Computed values

Compound; Symmetry; System; Method; Remark; Result
wurtzite BeO; No. 186; B interstitial; r²SCAN; the guest may have taken a host atom's site; Bader charge on B for defect charge state q = +3 2.42 e
O2 adsorbed on silanol-terminated α-cristobalite SiO2(101), 4.9 single (non-geminal) silanols per nm²; -; coverage 0.61 per nm², intact; rev-vdW-DF2//r²SCAN+rVV10; the same calculation in r2SCAN+rVV10 missed its lab check; binding energy to the surface (negative if bound) -0.12 eV
solution-phase equilibrium C3H2O4²⁻ + [Mn(H2O)6]²⁺ ⇌ [Mn(C3H2O4)(H2O)4]⁰ + 2 H2O (solvent: water); -; ligand, in any protonation state: malonate; LC-ωPBE-D3(BJ)/SMD//B3LYP-D4 with no outer waters; "the same calculation in ωB97M-V/SMD missed its lab check; the method's mean absolute error on like measurements is 8.8 log units"; lg K for complex formation at 25 °C 12.8
(2×1)-reconstructed Si(001) slab with the remaining surface sites capped by Cl atoms; -; reaction CH3* + H* → CH4(g) (recombinative desorption) at the two atoms of one dimer (Si-CH3 and Ge-H), 2.36 nm² cell; transition-state theory on HSE06-D3(BJ)//r²SCAN+rVV10; "r2SCAN+rVV10 missed its lab check on barriers; a higher saddle may lie on the way; other bonds change too; the surface rearranged as it relaxed"; "log₁₀[k(400 °C)/s⁻¹] for the barrier-crossing step -4.4; log₁₀[k(600 °C)/s⁻¹] for the barrier-crossing step -0.3; log₁₀[k(800 °C)/s⁻¹] for the barrier-crossing step 2.3; log₁₀[k(1000 °C)/s⁻¹] for the barrier-crossing step 4.1"
wurtzite GaN; P63mc; H on N's site, neutral, H relaxed off the site, like an interstitial beside a vacancy; GGA-PBEsol; from a small supercell, whose images affect the defect strongly; "d(H–Ga) for the 3rd closest Ga neighboring H or its starting site 2.68 Å; H–Ga stretching force constant for the 3rd nearest Ga among the neighbors of H and of its initial site 0.5 eV/Å²; H–Ga distance (4th nearest Ga among the neighbors of H and of its original site) 2.75 Å; longitudinal spring constant between hydrogen and its 4th nearest gallium atom among the neighbors of its relaxed and initial positions 0.5 eV/Å²"
Σ11 (110) twist grain boundary in fcc Al; -; -; LAK + Landauer transport; the same calculation in r2SCAN missed its lab check; "RA product 0.449 fΩ m²; mean probability of electron backscattering at the interface 37.6 %; Landauer conductance per unit cross-sectional area 0.8359 ×10¹⁵ S/m²"
the gas-phase addition MoO2(acac)2 + H2 → Mo(acac)2(OH)2; -; acac: acetylacetonate; r²SCAN-D4//ωB97X-D3(BJ) (ωB97X-V for some structures); not checked against measurements; enthalpy change from reactants to products at 298 K -0.5 kJ mol⁻¹
amorphous Ga2O3; -; "Ga atom (bonded to 4 O; 3.47 Å from the defect) at an O vacancy (charge 0; the missing O was bonded to 3 Ga; nearest metals Ga at 1.1 Å, Ga at 1.7 Å, Ga at 2.6 Å, Ga at 3.1 Å and Ga at 3.5 Å)"; LAK on r²SCAN geometries; "such values missed their lab check; a learned potential made the glass"; C_Q(⁷¹Ga) 23.2 MHz
beta-N4Si3; No. 176; substitutional Er impurity at the Si site; G₀W₀@r²SCAN + r²SCAN relaxation energies; "the host's gap may be too narrow; not converged with the cell's size; not checked against measurements; 4f levels left out"; (0/1−) level relative to the valence band maximum 0.66 eV
the gas-phase reaction cyclo[C(O)CH2CHCHCHCHCHCH] → cyclo[C(O)CH2CHCHCHCHCCH] + H; -; -; a collision-limit estimate on r²SCAN-D4//PBE0-D3(BJ) with Lindemann falloff; "not checked against measurements; a species has a lower, rearranged form"; upper bound on the rate constant as log10(k/s⁻¹), 300 °C, 100 Pa N2 -17.7
*CH3C(CH2)N + *O → *CH3C(CH)N + *OH on Mo(110); -; -; rev-vdW-DF2; -; "dTS(C-H), breaking bond 1.51 Å; hydrogen-oxygen distance in the activated complex (bond being formed) 1.19 Å; rigid-slab imaginary frequency at the first-order saddle point, given as a positive number 1270 cm^-1; net Bader charge of the adsorbate at the transition state -2.05 e; ΔE_ZPE‡ for the forward reaction -0.11 eV"
reaction BC* → B* + C* on Al/Co-terminated CoAl(110); -; -; harmonic transition-state theory on RPBE//rev-vdW-DF2; the saddle has no imaginary mode on a rigid slab; "log10 of the forward rate constant in s⁻¹ at 200 °C 1.0; log10 of the forward rate constant in s⁻¹ at 300 °C 3.1; log10 of the forward rate constant in s⁻¹ at 400 °C 4.6; common logarithm of the rate constant of the back reaction in s⁻¹ per site, at 300 °C and unit coverages -1.5"
Ta_5/TiN(111)-Ti (clean surface, Ti-terminated); -; lowest form found, unreacted with the surface; GGA-PBEsol; "the same calculation in r2SCAN+rVV10 missed its lab check; includes a change of the slab's own moment; the slab's magnetism may be an artefact"; "energy per atom to break the cluster up completely into isolated adatoms on the surface 1.25 eV; dissociation energy for loss of one atom as an isolated adatom 1.42 eV; E_form per atom (vs. bulk metal) 1.06 eV; binding energy per atom relative to free atoms (positive = bound) 7.87 eV; fragmentation energy, N → 3 + 2 atoms, both fragments adsorbed 1.36 eV"
substitutional Al on the Si site at the CSL interface of B20-type CoSi(001) against O-terminated α-quartz SiO2(0001); -; substituting for Si on the interface plane, one solute atom per 1.54 nm², matched at 8:7 surface cells, rotated by 0°, SiO2 strained by 2.9% and 1.8%; r²SCAN; "not checked against measurements; an idealized interface, with no sites tried inside the SiO2; the partner has distorted; the host has moments that may be an artifact; the interface was relaxed in a higher electronic state; the solute relaxes over 1 Å off that site"; solute segregation energy, referenced to a substitutional site in bulk CoSi (negative values favour segregation) -0.62 eV
amorphous mixed oxide of indium, gallium and zinc in the atomic proportions 3:2:1; -; O atom (bonded to 1 In, 1 Ga and 2 Zn at 1.79 to 2.26 Å), defect-free, quenched sample 1; HSE06 on r²SCAN geometries; "such values missed their lab check; a learned potential made the glass; the sign means little, as η is near 1"; ¹⁷O QCC (C_Q) -2.58 MHz
clean RuAl(110) slab; -; "C atom (bonded to 3 C and Ru; one of 2 alike) of intact adsorbed tricarbonyl(2,3-dimethylbutadiene)ruthenium, coverage 1.00 per nm²"; PBEsol ΔSCF on r²SCAN+rVV10 geometries; "not checked against measurements; at best metastable, as a reacted form is lower; a charge-transfer final state, so the main line may lie higher"; core-level C 1s binding-energy shift (relative to C bonded to 3 C and Ru in gaseous Ru(dmbd)(CO)3, after adding the adsorbate-free surface's work function) -1.58 eV
bare amorphous InGaZnO4; -; "N atom (in C2H6N; bonded to 2 C, and to Ga of the surface) of reacted ZrCp(NMe2)3 (split into C9H17N2Zr (on O and Zn) and C2H6N (on Ga)), coverage 0.86 per nm²"; r²SCAN on r²SCAN+rVV10 geometries; "one small patch, and a learned potential made the glass; other products may be lower"; "Bader effective charge of nitrogen in the ground state -1.25 e; N Bader charge (core-hole state, incl. hole charge) -1.18 e; ΔN_Bader of the adsorbate (core-hole state minus ground state, overestimates charge transfer) 0.25"
hydroxylated monoclinic HfO2(-111), with 2.3 terminal OH and 2.3 bridging OH per nm²; -; "surface O atom (bonded to 2 H and Hf; donating an H bond to O; 0.1 Å above the adsorbate-free surface's top heavy atom) beside intact adsorbed AlEt3, coverage 0.76 per nm²"; r²SCAN on r²SCAN+rVV10 geometries; a bond of the surface opens; "Bader effective charge of oxygen in the ground state -1.32 e; O Bader charge (core-hole state, incl. hole charge) -0.95 e"
model native oxide of Mo: a-MoO3, 4.1 OH nm⁻²; -; "HfCl4 adsorbed on a full inhibitor layer of aniline (bound by aniline + OH* → C6H6N* + H2O; 2.7 per nm²), 1.46 nm² cell"; transition-state theory on optB88-vdW//r²SCAN+rVV10; "not checked against measurements; one patch of a glass that a learned potential made; with estimated vibrations"; "activation energy for molecular desorption from the Arrhenius equation at 250 °C 1.29 eV; log10 of the molecular desorption rate constant in s⁻¹ at 150 °C 2.4; log10 of the molecular desorption rate constant in s⁻¹ at 250 °C 5.4; log10 of the molecular desorption rate constant in s⁻¹ at 350 °C 7.3"
tetragonal (P42/nmc) HfO2 with Sc on 18.8% of the cation sites and compensating vacancies on 4.69% of the O sites; -; stress-free, one quasi-random Hf26Sc6O61 cell; r²SCAN+rVV10; "the tetragonal cell is distorted, and is tetragonal only on average; nearer to cubic than to tetragonal"; "average Born effective charge of Sc 3.88 e; average Born effective charge of Hf 5.15 e; average Born effective charge of O -2.58 e"
bixbyite In2O3; -; Co interstitial, in the lowest form on its migration path; GGA-PBEsol; "a rival form or path lies close; not checked against measurements"; "relaxation volume (charge state +2, electron reservoir at the VBM) 7.9 Å³; ΔV_rel (q = +2, EF = EC) 18.6 Å³"
amorphous InGaO_x (In/Ga = 3/1); -; "O vacancy (charge +1; the missing O was bonded to 3 In and 1 Ga; nearest metals In at 2.1 Å, In at 2.1 Å, Ga at 2.4 Å, In at 2.6 Å and In at 3.6 Å)"; HSE; "not checked against measurements; a learned potential made the glass; it may ionize in a larger cell"; Eq − ½(E_(q−1) + E_(q+1)) (> 0: charge state q never stable) 1.47 eV
AsIn; No. 216; S substituting for As at an intrinsic stacking fault (ISF) on (111), charge +1, relative to its site in the bulk on the polar fault's lower-energy side; r²SCAN (VASP); "not checked against measurements; uncertain by about 0.005 eV from the potential step across the fault"; "E_site (hexagonal stacking, 0.4 Å from the fault midplane toward the anion face) -0.002 eV; site energy at 3.1 Å from the fault center toward the cation face (hexagonal stacking) -0.009 eV; site energy E_site in cubic (ABC) stacking at a distance of 4.0 Å from the central plane of the fault in the anion-face direction 0.024 eV; site energy E_site in cubic (ABC) stacking at a distance of 11.1 Å from the central plane of the fault in the anion-face direction 0.029 eV"
atomic Ir adsorbed on Ir(111); -; -; rev-vdW-DF2; this method missed its lab check; formation energy relative to the Ir bulk phase 1.83 eV
gaseous TiClBr⁻; -; quartet, anion of: bromochlorotitanium; B2GP-PLYP-D3(BJ)//ωB97X-D3(BJ); "a ground state's spin is unsure; the ion may have a lower form"; electronic energy of the doublet relative to the quartet 0.08 eV
rutile TiO2; P42/mnm; interstitial F; r²SCAN with HSE06 band edges; "a lower state may be missing; the guest may have taken a host atom's site; the host's gap is unsure; the carriers probably lie mostly on the host's atoms"; "(1+/1−) level relative to the valence band maximum 1.78 eV; (1+/1−) level's depth below the conduction band minimum 1.60 eV"
SiC adsorbed on the Si-terminated NbSi2(10-12) surface; -; -; optB88-vdW//rev-vdW-DF2; the same calculation in rev-vdW-DF2 missed its lab check; formation energy w.r.t. CH4(g) + SiH4(g) + H2(g) 0.65 eV
diamond-cubic Ge; No. 227; substitutional Mo atom, net spin 2 μB at charge 0 and 1 μB at charge -1; HSE; the spin is unsure; "(0/1−) level relative to the valence band maximum 0.72 eV; (0/1−) level's depth below the conduction band minimum 0.07 eV"
the reaction SiH3N(CH3)2* → N(CH3)2* + SiH3* on Si-terminated NiSi2(111); -; -; RPBE//rev-vdW-DF2; not checked against measurements; reaction energy relative to isolated adsorbed species, without coadsorbate interactions -0.70 eV
P_In in free-standing monolayer InSe; -; -; r²SCAN+rVV10; "a lower bound, as the guest's own compounds aren't counted; not checked against measurements"; "formation energy of the neutral defect under In-rich conditions, with P from black P 2.46 eV; formation energy of the neutral defect under Se-rich conditions, with P from black P 1.26 eV"
the gas-phase reaction Si(OCH3)3(CH2CH2CH3) + Si(O)(OSiH3)2 → Si(OCH3)(OSiH3)2(OSi(OCH3)2(CH2CH2CH3)); -; "second reactant: a molecular model of a silanone, which is an Si=O; surface modeled: silica"; r²SCAN-D4//ωB97X-D3(BJ); not checked against measurements; enthalpy change from reactants to products at 298 K -335.2 kJ mol⁻¹
the reaction BH2OC(CH3)(CHC(CH3)(O))* → BHOC(CH3)(CHC(CH3)(O))* + H* on Ru(10-15); -; -; r²SCAN+rVV10//rev-vdW-DF2; the same calculation in rev-vdW-DF2 missed its lab check; "transition-state energy relative to the adsorbed reactant 0.08 eV; transition-state level on the energy profile, with the gas-phase reactant as zero -3.53 eV"